RPBE gives Zn at the Σ19 (331)[1-10] symmetric tilt grain boundary in fcc Cu (0.9 solute atoms per nm²) (remark: the same calculation in r2SCAN missed its lab check) a most negative segregation energy among the sites, from the most stable site in bulk Cu (negative = attractive) of -0.06 eV.